PET-OMAD-S (machine-learned potential) gives Na4CdTl3 (P-4m2) an average volume per atom of 25.1 Å^3/atom.

r²SCAN+D3(BJ)+SOC gives AlBNP (P-6m2) an average volume per atom of 14.8 Å^3/atom.